Relaxed structures from a DFT study of a Se vacancy near the interface of amorphous Al2O3 on monolayer WSe2

They can include metastable forms and reference structures, such as a clean host or a free molecule. Learned potentials proposed many of the starting structures, and made any amorphous part.

A periodic cell (Al64H8O100Se31W16), relaxed in HSE06+D3(BJ):
219
Lattice="13.1978 0 0 0 11.4296 0 0 0 19.3007" pbc="T T T"
Se 12.515 0.487 1.494
Se 2.587 0.48 1.614
Se 5.912 0.501 1.639
Se 9.232 0.492 1.611
Se 0.922 3.353 1.633
Se 4.26 3.354 1.63
Se 7.568 3.363 1.639
Se 2.597 6.213 1.617
Se 5.913 6.208 1.627
Se 12.492 6.214 1.622
Se 0.969 9.104 1.602
Se 4.258 9.079 1.624
Se 7.564 9.082 1.622
Se 10.849 9.114 1.589
Se 10.898 3.369 1.674
Se 9.212 6.226 1.658
W 12.517 2.273 3.243
W 12.499 8.149 3.239
W 0.857 11.036 3.22
W 10.964 11.035 3.214
W 2.584 2.393 3.263
W 5.915 2.406 3.29
W 9.237 2.395 3.27
W 0.942 5.269 3.276
W 4.247 5.266 3.277
W 7.563 5.266 3.296
W 10.876 5.274 3.308
W 2.607 8.122 3.268
W 5.909 8.121 3.271
W 9.224 8.152 3.273
W 4.247 10.976 3.284
W 7.577 10.98 3.285
Se 2.519 0.504 4.906
Se 5.91 0.502 4.936
Se 9.313 0.499 4.901
Se 0.916 3.299 4.903
Se 7.584 3.347 4.936
Se 10.911 3.284 4.922
Se 4.239 3.353 4.925
Se 2.591 6.213 4.93
Se 5.898 6.218 4.931
Se 9.22 6.249 4.927
Se 12.514 6.252 4.932
Se 0.915 9.132 4.873
Se 4.252 9.071 4.926
Se 7.57 9.069 4.915
Se 10.909 9.162 4.896
H 1.267 11.089 7.027
H 0.744 8.182 7.132
H 8.987 6.25 7.444
H 6.808 8.872 7.51
O 8.879 10.093 7.641
O 11.971 0.796 7.681
O 6.233 9.606 7.763
O 0.973 10.588 7.793
O 1.002 2.545 7.962
O 8.896 5.459 7.975
O 0.681 7.672 7.952
O 3.62 7.6 8.083
O 8.668 1.19 8.234
O 6.288 6.157 8.177
O 6.491 3.471 8.285
O 11.565 9.082 8.271
Al 10.366 1.251 8.363
O 3.8 2.026 8.408
O 11.502 5.922 8.389
Al 7.55 10.975 8.353
O 6.242 0.747 8.456
Al 12.63 2.297 8.498
O 10.996 3.009 8.486
Al 4.691 9.032 8.482
Al 12.438 10.673 8.525
O 3.791 4.834 8.554
O 3.708 10.472 8.621
Al 4.817 3.434 8.726
Al 12.207 7.435 8.693
Al 7.369 4.99 8.833
Al 10.294 4.734 8.909
Al 4.786 6.414 8.898
Al 9.958 9.649 8.873
Al 4.608 0.542 9.003
Al 7.55 2.265 9.035
Al 2.111 7.452 8.982
Al 2.167 2.16 9.126
Al 1.9 10.425 9.364
O 8.724 3.703 9.527
O 10.822 11.25 9.55
O 1.693 5.994 9.837
O 5.319 8.095 9.795
O 9.415 8.399 9.934
O 2.155 0.614 10.032
O 0.157 10.186 9.973
O 7.857 10.577 10.114
Al 2.996 4.79 10.201
O 2.324 8.795 10.16
O 12.692 1.855 10.252
O 1.975 3.32 10.48
O 4.796 3.441 10.532
O 12.625 7.493 10.459
O 4.576 0.716 10.742
O 7.235 1.842 10.699
O 7.052 5.083 10.667
O 10.081 5.54 10.664
O 4.348 5.988 10.654
Al 0.4 6.08 11.117
Al 8.079 9.055 11.106
Al 11.476 0.819 11.175
Al 8.662 4.457 11.236
O 12.705 4.524 11.262
Al 10.237 7.364 11.282
Al 12.639 9.344 11.375
Al 8.043 0.371 11.451
Al 0.407 2.893 11.541
Al 5.231 7.753 11.479
Al 5.627 1.901 11.555
Al 5.471 4.814 11.581
Al 2.997 0.714 11.665
O 9.745 0.985 11.661
O 8.585 7.524 11.937
O 10.975 8.957 11.869
Al 2.471 8.779 11.954
O 6.41 8.989 11.976
O 9.893 3.524 12.162
Al 11.166 4.779 12.178
O 12.214 10.966 12.195
O 1.47 6.258 12.445
O 3.064 10.458 12.379
O 1.357 1.133 12.539
O 0.79 8.931 12.504
O 8.542 10.165 12.508
O 6.537 0.484 12.56
O 5.906 6.444 12.608
O 3.849 7.89 12.59
O 12.032 1.94 12.655
O 6.073 3.362 12.654
O 11.145 6.529 12.656
O 3.788 1.976 12.8
O 3.993 4.85 13.019
O 1.27 3.557 13.081
O 8.199 5.176 13.107
Al 7.578 6.824 13.107
Al 10.252 10.043 13.147
Al 10.069 1.989 13.225
Al 13.015 0.604 13.464
Al 6.859 9.74 13.562
Al 2.098 5.205 13.697
O 8.204 2.269 13.775
O 11.684 4.351 13.826
Al 4.471 6.555 13.769
Al 2.228 2.062 13.89
Al 4.679 3.298 13.912
Al 7.423 3.839 13.887
O 10.305 0.144 14.057
Al 6.981 1.072 14.138
Al 3.421 10.473 14.107
Al 0.655 9.06 14.245
Al 11.268 7.154 14.281
O 7.376 8.106 14.313
Al 13.156 3.648 14.382
O 10.412 8.749 14.431
O 5.052 10.051 14.579
O 13.176 10.638 14.68
O 2.807 0.549 14.844
O 0.425 1.955 14.848
O 3.038 6.298 14.796
O 2.353 9.194 14.801
O 7.407 10.941 14.782
O 5.617 1.883 14.919
O 6.031 4.381 14.851
O 12.877 7.747 14.914
O 10.461 2.392 14.983
O 3.15 3.29 14.95
O 0.886 5.011 15.03
Al 10.686 4.139 15.316
O 5.325 7.035 15.41
O 10.572 6.023 15.459
Al 10.122 0.728 15.737
O 8.887 4.256 15.905
Al 7.045 7.719 16.052
O 12.298 3.699 16.228
Al 10.043 9.021 16.165
Al 3.884 6.522 16.305
O 8.44 1.28 16.398
Al 5.255 10.239 16.351
O 11.734 0.604 16.533
Al 6.107 4.783 16.543
O 8.882 7.786 16.54
Al 12.888 10.664 16.508
Al 7.716 10.991 16.529
Al 2.7 0.613 16.613
Al 12.957 1.936 16.63
Al 2.52 9.052 16.613
O 9.408 10.561 16.555
Al 5.563 1.847 16.686
Al 3.116 3.579 16.706
Al 0.382 4.916 16.705
Al 9.136 6.014 16.658
Al 12.877 7.905 16.738
O 6.655 9.298 16.787
O 7.248 6.063 16.852
O 11.648 9.165 16.889
O 3.556 10.477 16.917
Al 8.44 2.903 16.997
O 4.337 4.895 16.969
O 0.838 9.265 16.964
O 6.077 0.233 17.063
O 0.997 0.596 17.053
O 3.814 1.959 17.146
O 6.629 3.187 17.241
O 3.232 7.699 17.314
O 1.54 3.765 17.355
O 13.063 6.374 17.443
O 10.002 5.568 18.122
O 9.679 2.962 18.218
H 10.911 5.881 18.159
O 12.312 2.29 18.378
H 11.333 2.506 18.373
H 9.871 3.916 18.377
H 12.784 2.911 18.947

A periodic cell (Al64H8O100Se31W16, charge -1, net moment 1 μB), relaxed in HSE06+D3(BJ):
219
Lattice="13.1978 0 0 0 11.4296 0 0 0 19.3007" pbc="T T T"
Se 12.531 0.46 1.508
Se 2.599 0.466 1.607
Se 5.908 0.48 1.644
Se 9.228 0.474 1.626
Se 0.911 3.322 1.64
Se 4.236 3.325 1.636
Se 7.539 3.348 1.638
Se 2.587 6.176 1.617
Se 5.896 6.187 1.63
Se 12.472 6.186 1.624
Se 0.964 9.026 1.577
Se 4.25 9.052 1.627
Se 7.556 9.066 1.633
Se 10.845 9.109 1.612
Se 10.848 3.369 1.654
Se 9.195 6.216 1.665
W 12.418 2.278 3.228
W 12.495 8.114 3.242
W 0.884 10.927 3.191
W 10.971 11.054 3.24
W 2.569 2.364 3.272
W 5.895 2.386 3.293
W 9.207 2.392 3.271
W 0.924 5.242 3.271
W 4.233 5.236 3.281
W 7.543 5.249 3.299
W 10.852 5.249 3.309
W 2.595 8.082 3.266
W 5.898 8.098 3.275
W 9.215 8.138 3.28
W 4.242 10.951 3.281
W 7.57 10.965 3.294
Se 2.5 0.454 4.895
Se 5.897 0.481 4.939
Se 9.304 0.502 4.915
Se 0.864 3.265 4.885
Se 4.218 3.326 4.931
Se 7.558 3.333 4.939
Se 10.863 3.272 4.943
Se 2.574 6.178 4.931
Se 5.881 6.196 4.933
Se 9.205 6.234 4.927
Se 12.499 6.219 4.93
Se 4.238 9.046 4.924
Se 0.911 9.075 4.888
Se 7.56 9.05 4.917
Se 10.91 9.152 4.898
H 1.293 11.037 6.993
H 0.764 8.096 7.084
H 8.991 6.189 7.367
H 6.81 8.937 7.414
O 11.984 0.8 7.684
O 8.89 10.111 7.652
O 6.241 9.638 7.757
O 0.989 10.597 7.795
O 1.006 2.572 7.979
O 8.905 5.453 7.974
O 0.692 7.666 7.953
O 3.629 7.609 8.086
O 6.299 6.165 8.187
O 8.672 1.197 8.253
Al 10.371 1.249 8.346
O 6.497 3.481 8.298
O 11.576 9.083 8.279
O 3.805 2.038 8.418
O 11.514 5.92 8.409
Al 7.556 10.99 8.356
O 6.251 0.767 8.475
Al 12.633 2.304 8.496
O 10.997 3.007 8.492
Al 4.706 9.042 8.465
Al 12.456 10.674 8.512
O 3.799 4.849 8.56
O 3.72 10.48 8.632
Al 4.821 3.446 8.722
Al 12.22 7.436 8.688
Al 7.379 4.997 8.834
Al 10.3 4.732 8.906
Al 4.794 6.426 8.894
Al 9.971 9.653 8.871
Al 4.614 0.553 9.008
Al 7.551 2.271 9.045
Al 2.12 7.455 8.981
Al 2.171 2.169 9.132
Al 1.911 10.433 9.358
O 8.728 3.71 9.538
O 10.831 11.256 9.55
O 5.328 8.114 9.789
O 1.715 6 9.853
O 9.418 8.414 9.939
O 2.161 0.621 10.035
O 0.166 10.2 9.972
O 7.848 10.589 10.122
Al 3.02 4.791 10.213
O 2.327 8.802 10.161
O 12.698 1.866 10.256
O 1.985 3.326 10.492
O 4.789 3.464 10.536
O 12.643 7.504 10.457
O 4.581 0.73 10.748
O 7.237 1.858 10.714
O 7.059 5.094 10.672
O 10.083 5.55 10.669
O 4.367 6.009 10.658
Al 0.411 6.089 11.116
Al 8.077 9.066 11.103
Al 11.479 0.823 11.165
Al 8.666 4.465 11.241
O 12.711 4.536 11.262
Al 10.237 7.374 11.28
Al 12.646 9.353 11.369
Al 8.044 0.381 11.454
Al 0.412 2.905 11.539
Al 5.23 7.755 11.47
Al 5.63 1.912 11.568
Al 5.484 4.826 11.585
Al 3.001 0.724 11.666
O 9.749 0.991 11.662
O 8.587 7.535 11.937
O 10.983 8.964 11.87
Al 2.475 8.792 11.952
O 6.409 8.992 11.976
O 9.9 3.533 12.163
Al 11.17 4.791 12.175
O 12.218 10.975 12.192
O 3.07 10.468 12.382
O 1.363 1.139 12.544
O 1.464 6.271 12.457
O 0.796 8.944 12.505
O 8.544 10.172 12.508
O 6.54 0.489 12.569
O 5.908 6.452 12.613
O 3.85 7.899 12.588
O 12.035 1.947 12.657
O 6.078 3.376 12.66
O 11.148 6.541 12.655
O 3.794 1.986 12.804
O 3.992 4.861 13.017
O 1.272 3.565 13.083
O 8.203 5.187 13.109
Al 7.579 6.835 13.106
Al 10.255 10.051 13.145
Al 10.075 1.997 13.22
Al 13.018 0.612 13.464
Al 6.857 9.75 13.558
Al 2.096 5.212 13.7
O 8.208 2.278 13.764
O 11.688 4.362 13.823
Al 4.469 6.566 13.767
Al 2.23 2.071 13.895
Al 4.686 3.311 13.914
Al 7.441 3.854 13.911
O 10.309 0.15 14.058
Al 6.993 1.08 14.147
Al 3.423 10.482 14.11
Al 0.656 9.069 14.247
Al 11.268 7.164 14.279
O 7.375 8.115 14.312
Al 13.156 3.654 14.385
O 10.411 8.759 14.43
O 5.053 10.058 14.58
O 13.178 10.647 14.678
O 2.813 0.558 14.848
O 0.435 1.965 14.85
O 3.038 6.307 14.795
O 2.355 9.203 14.801
O 7.41 10.941 14.781
O 5.625 1.893 14.92
O 3.156 3.3 14.949
O 6.029 4.393 14.854
O 12.875 7.757 14.912
O 10.459 2.402 14.976
O 0.887 5.016 15.033
Al 10.684 4.146 15.311
O 10.562 6.028 15.449
O 5.321 7.048 15.409
Al 10.128 0.742 15.737
O 8.861 4.26 15.866
Al 7.043 7.728 16.049
O 12.291 3.707 16.22
Al 10.044 9.033 16.166
Al 3.881 6.53 16.304
O 8.427 1.288 16.369
Al 5.256 10.244 16.352
O 11.743 0.624 16.526
Al 6.101 4.791 16.548
O 8.882 7.795 16.534
Al 12.891 10.679 16.51
Al 7.718 10.996 16.528
Al 2.705 0.618 16.619
Al 12.978 1.955 16.645
Al 9.127 6.023 16.643
Al 2.52 9.061 16.616
O 9.411 10.575 16.558
Al 5.565 1.852 16.688
Al 3.114 3.58 16.706
Al 0.375 4.914 16.708
Al 12.879 7.916 16.74
O 7.244 6.072 16.842
O 6.657 9.305 16.786
O 11.65 9.175 16.884
O 3.56 10.482 16.916
Al 8.434 2.908 16.978
O 4.33 4.902 16.967
O 0.838 9.275 16.956
O 6.079 0.238 17.059
O 1.004 0.597 17.051
O 3.818 1.965 17.143
O 6.627 3.195 17.236
O 1.524 3.735 17.329
O 3.23 7.706 17.31
O 13.074 6.382 17.433
O 9.977 5.547 18.098
O 9.687 2.948 18.172
H 10.864 5.898 18.211
O 12.343 2.299 18.379
H 11.368 2.504 18.404
H 9.876 3.897 18.361
H 12.828 2.817 19.038

A periodic cell (Al64H8O100Se31W16, charge -1, net moment 1 μB), relaxed in HSE06+D3(BJ):
219
Lattice="13.1978 0 0 0 11.4296 0 0 0 19.3007" pbc="T T T"
Se 10.86 0.703 1.508
Se 0.967 0.708 1.606
Se 4.25 0.707 1.631
Se 7.559 0.706 1.617
Se 2.573 3.561 1.645
Se 5.885 3.565 1.643
Se 4.238 6.396 1.63
Se 7.568 6.411 1.649
Se 2.579 9.267 1.621
Se 5.896 9.277 1.622
Se 9.195 9.328 1.632
Se 12.494 9.263 1.595
Se 9.195 3.573 1.671
Se 12.422 3.576 1.735
Se 0.915 6.398 1.677
Se 10.845 6.433 1.727
W 12.46 11.197 3.183
W 9.271 11.311 3.238
W 10.741 2.465 3.278
W 0.93 2.593 3.298
W 4.23 2.61 3.294
W 7.54 2.607 3.293
W 2.593 5.456 3.303
W 5.899 5.471 3.296
W 9.191 5.458 3.34
W 0.931 8.336 3.287
W 4.236 8.312 3.26
W 7.546 8.337 3.273
W 10.843 8.377 3.293
W 2.596 11.174 3.271
W 5.907 11.187 3.278
W 12.471 5.472 3.362
Se 0.876 0.68 4.893
Se 4.246 0.697 4.935
Se 7.61 0.715 4.934
Se 12.408 3.453 4.941
Se 5.883 3.56 4.944
Se 4.248 6.42 4.934
Se 2.602 9.271 4.919
Se 5.875 9.272 4.904
Se 9.209 9.386 4.891
Se 12.461 9.376 4.919
Se 2.574 3.547 4.956
Se 9.19 3.478 4.982
Se 0.95 6.429 4.957
Se 7.54 6.443 4.955
Se 10.824 6.473 4.978
H 1.311 7.381 7.03
H 1.652 11.063 7.017
H 9.468 6.247 7.381
O 12.264 0.65 7.679
H 7.395 8.607 7.728
O 6.909 9.437 7.83
O 9.652 10.358 7.792
O 1.422 10.569 7.81
O 1.326 2.312 7.92
O 9.382 5.478 7.942
O 1.247 7.623 7.971
Al 10.572 0.472 8.124
O 4.147 7.555 8.102
O 9.05 1.213 8.24
O 6.794 6.177 8.152
O 6.569 0.548 8.338
O 6.995 3.45 8.327
O 4.214 1.989 8.39
Al 12.899 2.235 8.443
O 11.577 3.286 8.382
O 11.957 6.059 8.371
O 12.07 9.025 8.358
Al 7.975 10.964 8.376
O 4.316 4.783 8.52
Al 5.249 8.983 8.476
O 4.172 10.361 8.597
Al 12.947 10.616 8.565
Al 5.301 3.35 8.688
Al 12.799 7.443 8.729
Al 10.84 4.795 8.837
Al 7.867 5.013 8.816
Al 5.285 6.354 8.882
Al 4.992 0.475 8.973
Al 2.654 7.374 9.022
Al 2.54 2.068 9.06
Al 8.172 2.392 9.111
Al 10.508 9.504 9.058
Al 2.389 10.337 9.342
O 9.229 3.761 9.546
O 11.3 11.082 9.662
O 5.841 8.063 9.814
O 2.248 5.899 9.866
O 9.702 8.267 9.892
O 2.642 0.532 9.998
O 0.662 10.146 10.013
O 8.302 10.537 10.11
O 13.085 1.784 10.221
Al 3.536 4.656 10.183
O 2.809 8.726 10.182
O 2.402 3.236 10.416
O 5.203 3.427 10.514
O 0.054 7.474 10.473
O 4.845 5.957 10.636
O 5.029 0.67 10.718
O 7.667 1.788 10.655
O 7.518 5.071 10.662
O 10.56 5.553 10.662
Al 11.894 0.766 11.147
Al 0.937 6.018 11.114
Al 8.463 9.01 11.116
Al 9.149 4.485 11.242
O 13.18 4.5 11.253
Al 10.618 7.299 11.289
Al 8.49 0.33 11.446
Al 13.114 9.259 11.364
Al 6.072 1.843 11.541
Al 0.831 2.843 11.478
Al 5.673 7.694 11.481
Al 3.449 0.65 11.641
O 10.174 0.97 11.647
Al 5.942 4.782 11.57
O 11.396 8.896 11.713
O 9.004 7.499 11.973
Al 2.923 8.726 11.97
O 6.828 8.96 12.001
O 10.362 3.519 12.156
Al 11.648 4.764 12.166
O 12.572 10.875 12.231
O 3.54 10.4 12.376
O 1.806 1.036 12.524
O 1.934 6.231 12.484
O 1.248 8.907 12.526
O 9.005 10.129 12.479
O 6.991 0.461 12.55
O 12.488 1.884 12.635
O 6.524 3.321 12.624
O 6.354 6.396 12.622
O 4.298 7.832 12.599
O 11.589 6.511 12.655
O 4.239 1.922 12.775
O 1.719 3.485 13.037
O 4.439 4.8 12.997
O 8.651 5.145 13.106
Al 8.011 6.783 13.138
Al 10.76 10.037 13.067
Al 10.52 1.965 13.204
Al 0.258 0.544 13.457
Al 7.291 9.697 13.579
O 8.658 2.24 13.745
Al 2.558 5.132 13.694
O 12.151 4.324 13.816
Al 4.909 6.505 13.771
Al 2.67 1.997 13.862
Al 5.127 3.247 13.886
Al 7.873 3.8 13.871
O 10.741 0.118 14.031
Al 7.453 1.036 14.133
Al 3.882 10.423 14.105
Al 11.734 7.11 14.283
O 7.818 8.076 14.322
Al 1.119 9.008 14.265
Al 0.412 3.578 14.351
O 10.902 8.729 14.369
O 5.514 10.008 14.583
O 0.437 10.586 14.674
O 3.273 0.501 14.832
O 0.886 1.897 14.827
O 6.473 4.34 14.826
O 3.488 6.226 14.803
O 2.82 9.145 14.809
O 7.862 10.899 14.768
O 6.08 1.845 14.901
O 3.598 3.237 14.916
O 0.142 7.69 14.913
O 10.913 2.362 14.955
O 1.348 4.921 15.015
Al 11.152 4.099 15.31
O 5.758 7.008 15.396
O 11.03 5.984 15.465
Al 10.586 0.694 15.71
O 9.338 4.216 15.873
Al 7.485 7.686 16.048
Al 10.505 8.986 16.114
O 12.742 3.642 16.221
O 8.882 1.241 16.344
Al 4.332 6.477 16.305
Al 5.71 10.198 16.359
O 12.202 0.565 16.493
Al 6.551 4.733 16.523
O 9.342 7.747 16.508
O 9.87 10.523 16.526
Al 0.147 10.619 16.498
Al 8.178 10.951 16.514
Al 3.162 0.566 16.601
Al 0.248 1.898 16.64
Al 9.559 5.968 16.627
Al 2.977 9.009 16.627
Al 6.029 1.807 16.671
Al 3.559 3.517 16.674
Al 0.834 4.842 16.692
Al 0.142 7.847 16.743
O 7.675 6.031 16.796
O 7.115 9.262 16.787
O 12.102 9.107 16.86
O 4.016 10.436 16.917
O 1.463 0.534 17.034
Al 8.913 2.857 16.966
O 4.778 4.837 16.951
O 1.291 9.22 16.955
O 6.539 0.194 17.051
O 4.279 1.914 17.119
O 7.099 3.147 17.218
O 1.962 3.625 17.3
O 3.708 7.663 17.317
O 0.436 6.33 17.422
O 10.208 2.836 18.128
O 10.242 5.423 18.126
H 11.767 2.328 18.325
O 12.759 2.151 18.374
H 10.358 3.784 18.358
H 10.579 6.029 18.784
H 13.123 2.802 18.988

A periodic cell (Al64H8O100Se31W16, charge -2), relaxed in HSE06+D3(BJ):
219
Lattice="13.1978 0 0 0 11.4296 0 0 0 19.3007" pbc="T T T"
Se 10.927 0.54 1.516
Se 1.063 0.556 1.602
Se 7.61 0.566 1.638
Se 2.656 9.109 1.639
Se 12.576 9.107 1.619
Se 4.325 0.558 1.651
Se 2.646 3.419 1.653
Se 5.947 3.424 1.659
Se 9.254 3.422 1.702
Se 0.981 6.235 1.699
Se 4.308 6.248 1.655
Se 7.642 6.262 1.676
Se 5.973 9.13 1.65
Se 9.271 9.189 1.671
Se 12.465 3.386 1.804
Se 10.919 6.272 1.754
W 12.564 11.074 3.168
W 10.716 2.253 3.333
W 1.041 2.414 3.31
W 4.294 2.47 3.31
W 7.585 2.469 3.32
W 2.66 5.306 3.327
W 5.967 5.322 3.319
W 1.009 8.175 3.304
W 4.309 8.163 3.283
W 7.619 8.186 3.298
W 10.932 8.22 3.313
W 2.669 11.022 3.283
W 5.974 11.043 3.305
W 9.314 11.224 3.271
W 9.258 5.304 3.368
W 12.544 5.313 3.39
Se 0.948 0.522 4.912
Se 12.468 3.257 4.939
Se 2.672 9.121 4.936
Se 5.946 9.121 4.925
Se 9.289 9.255 4.902
Se 12.542 9.254 4.919
Se 4.307 0.554 4.953
Se 7.658 0.584 4.981
Se 9.225 3.333 5.036
Se 2.646 3.398 4.978
Se 5.934 3.418 4.97
Se 1.018 6.275 4.989
Se 4.316 6.273 4.957
Se 7.611 6.294 4.978
Se 10.9 6.32 5
H 1.294 7.371 7.02
H 1.642 11.024 6.977
H 9.451 6.251 7.339
H 7.389 8.739 7.607
O 12.268 0.687 7.679
O 6.892 9.538 7.827
O 9.644 10.411 7.787
O 1.423 10.588 7.812
O 1.315 2.372 7.93
O 9.367 5.518 7.947
O 1.227 7.64 7.956
Al 10.571 0.522 8.107
O 4.133 7.604 8.098
O 6.777 6.217 8.155
O 9.052 1.261 8.252
O 6.972 3.501 8.329
O 6.584 0.655 8.388
O 4.2 2.035 8.397
Al 12.888 2.277 8.432
O 11.55 3.309 8.399
O 11.947 6.084 8.399
O 12.059 9.064 8.364
Al 7.974 11.038 8.366
O 4.293 4.833 8.522
Al 5.244 9.03 8.459
O 4.179 10.415 8.608
Al 12.946 10.649 8.555
Al 5.279 3.402 8.679
Al 12.784 7.478 8.72
Al 10.816 4.823 8.836
Al 7.851 5.054 8.813
Al 5.268 6.402 8.874
Al 4.991 0.531 8.982
Al 2.635 7.418 9.009
Al 10.496 9.554 9.049
Al 2.527 2.114 9.063
Al 8.13 2.421 9.104
Al 2.385 10.385 9.338
O 9.2 3.796 9.545
O 11.29 11.128 9.658
O 5.833 8.115 9.802
O 2.237 5.948 9.87
O 9.69 8.319 9.891
O 2.63 0.578 10.001
O 0.652 10.199 10.015
O 8.287 10.591 10.107
O 13.074 1.831 10.221
Al 3.524 4.703 10.186
O 2.793 8.77 10.173
O 2.388 3.283 10.422
O 5.183 3.479 10.513
O 0.043 7.524 10.468
O 4.835 6.01 10.634
O 5.016 0.721 10.728
O 7.66 1.846 10.675
O 7.501 5.118 10.664
O 10.533 5.593 10.666
Al 11.882 0.807 11.137
Al 0.92 6.065 11.109
Al 8.442 9.059 11.104
Al 9.126 4.517 11.237
O 13.16 4.549 11.25
Al 10.596 7.344 11.282
Al 8.477 0.377 11.446
Al 13.099 9.304 11.357
Al 0.812 2.894 11.471
Al 5.654 7.735 11.467
Al 3.434 0.698 11.644
O 10.163 1.009 11.646
Al 6.062 1.891 11.551
Al 5.93 4.827 11.568
O 11.382 8.938 11.716
O 8.981 7.547 11.965
Al 2.905 8.775 11.961
O 6.807 9.005 11.992
O 10.345 3.56 12.153
Al 11.624 4.811 12.16
O 12.556 10.919 12.229
O 3.524 10.444 12.374
O 1.793 1.073 12.53
O 1.908 6.272 12.486
O 1.232 8.95 12.523
O 8.987 10.172 12.475
O 6.978 0.499 12.557
O 12.473 1.928 12.636
O 6.507 3.37 12.629
O 6.333 6.442 12.62
O 4.277 7.877 12.589
O 11.565 6.557 12.653
O 4.221 1.969 12.779
O 1.698 3.527 13.034
O 4.416 4.846 12.993
O 8.633 5.192 13.106
Al 7.99 6.828 13.129
Al 10.742 10.081 13.063
Al 10.504 2.006 13.197
Al 0.242 0.588 13.455
Al 7.271 9.745 13.567
O 8.641 2.285 13.733
Al 2.534 5.172 13.692
O 12.131 4.371 13.81
Al 4.885 6.551 13.763
Al 2.65 2.04 13.865
Al 5.112 3.294 13.885
Al 7.871 3.852 13.896
O 10.72 0.159 14.03
Al 7.445 1.079 14.141
Al 3.861 10.465 14.104
Al 0.388 3.617 14.348
Al 11.709 7.154 14.281
O 7.793 8.12 14.313
Al 1.099 9.049 14.263
O 10.877 8.773 14.368
O 5.492 10.051 14.579
O 0.42 10.628 14.669
O 3.258 0.543 14.833
O 0.875 1.941 14.827
O 6.449 4.386 14.829
O 3.463 6.271 14.796
O 2.8 9.186 14.807
O 7.843 10.934 14.766
O 6.066 1.889 14.901
O 10.889 2.406 14.946
O 3.581 3.282 14.914
O 0.117 7.732 14.91
O 1.327 4.958 15.014
Al 11.127 4.141 15.302
O 5.731 7.056 15.389
O 10.999 6.022 15.458
Al 10.57 0.743 15.707
O 9.288 4.255 15.832
Al 7.46 7.731 16.039
Al 10.482 9.034 16.114
O 12.713 3.684 16.212
O 8.846 1.285 16.314
Al 4.306 6.518 16.298
Al 5.69 10.238 16.355
O 12.191 0.617 16.478
Al 6.523 4.775 16.527
O 9.317 7.792 16.496
O 9.851 10.573 16.528
Al 0.129 10.668 16.495
Al 8.157 10.992 16.512
Al 3.146 0.604 16.604
Al 9.527 6.013 16.618
Al 2.954 9.051 16.627
Al 6.009 1.848 16.671
Al 0.25 1.951 16.654
Al 3.532 3.551 16.673
Al 0.804 4.875 16.69
Al 0.119 7.891 16.744
O 7.646 6.077 16.786
O 7.095 9.304 16.781
Al 8.884 2.899 16.948
O 4.747 4.878 16.945
O 12.081 9.153 16.853
O 1.269 9.262 16.947
O 3.998 10.473 16.914
O 6.518 0.234 17.045
O 1.449 0.568 17.029
O 4.26 1.954 17.116
O 7.075 3.191 17.214
O 1.92 3.628 17.273
O 3.683 7.701 17.311
O 0.422 6.37 17.409
O 10.2 2.857 18.076
O 10.204 5.441 18.102
H 11.759 2.33 18.326
H 10.347 3.797 18.335
O 12.75 2.174 18.371
H 10.47 6.006 18.829
H 13.085 2.753 19.075
